According to r²SCAN+SOC, the (010) face of SrAg₂GaSn intermetallic in Imm2, no. 44 (9.0 Å thick film) has a surface formation energy of 0.81 J/m².

According to rMS-RPBEl, the (10-10) surface of YAlSi in P-62m (6.0 Å film) (remark: doubtful: it includes the strain energy of another functional's geometry) has a surface formation energy of 1.07 J/m².

According to HSE12s, the (110) face of Pd₂Au₆Al intermetallic in C2/m, no. 12 (5.8 Å thick film) (remark: doubtful: it includes the strain energy of another functional's geometry) has a surface formation energy of 1.05 J/m².

According to r²SCAN+D3(BJ)-ATM, the (100) face of RbCaF₃ (rubidium calcium fluoride) in P4/mbm, no. 127 (12.5 Å thick film) has a surface formation energy of 0.66 J/m².

At the LDA level, the (100) face of Rb₂CuAuCl₆ (rubidium copper gold chloride) in I4/mmm, no. 139 (10.5 Å thick film) (remark: doubtful: it includes the strain energy of another functional's geometry) shows a surface formation energy of 0.26 J/m².

According to PET-OMat-S (machine-learned potential), the (110) face of VCu₂ intermetallic in I4/mmm, no. 139 (8.8 Å thick film) has a surface formation energy of 1.93 J/m².

According to LDA, the (110) surface of BaCd in Pm-3m (8.8 Å film) (remark: doubtful: it includes the strain energy of another functional's geometry) has a surface formation energy of 0.54 J/m².

According to PET-MAD-S 1.6 (machine-learned potential), the (11-20) face of Sc₄Au₃In intermetallic in R-3m, no. 166 (12.0 Å thick film) has a surface formation energy of 1.21 J/m².

At the PET-MAD-S 1.6 (machine-learned potential) level, the (10-10) surface of TaIrAl in P-62m (12.8 Å film) shows a surface formation energy of 2.56 J/m².

According to HSE06, the (100) surface of ScPd2Cu in I4/mmm (4.0 Å film) (remark: doubtful: it includes the strain energy of another functional's geometry) has a surface formation energy of 1.60 J/m².

According to SevenNet-0 (machine-learned potential), the (11-20) surface of CuZnTe2 in P3m1 (6.2 Å film) has a surface formation energy of 0.21 J/m².

According to PET-MAD-S 1.6 (machine-learned potential), the (100) surface of Na2CdSiSe4 in I-4 (16.7 Å film) has a surface formation energy of 0.27 J/m².

At the PBEsol level, the (100) face of WTiO₄ (tungsten titanium oxide) in P2₁2₁2, no. 18 (4.6 Å thick film) shows a surface formation energy of 1.31 J/m².

According to PBEsol, the (100) surface of SrMg4Ga2 in Cmmm (11.3 Å film) has a surface formation energy of 0.91 J/m².

At the PBEsol level, the Ag₂SiSeTe₂ (010) surface in Cmc2₁, no. 36 (3.7 Å thick film) shows a surface formation energy of 0.23 J/m².

At the r²SCAN+SOC level, the (110) face of PdTl₂F₆ (palladium thallium fluoride) in Fm-3m, no. 225 (6.0 Å thick film) (remark: doubtful: it includes the strain energy of another functional's geometry) shows a surface formation energy of 0.13 J/m².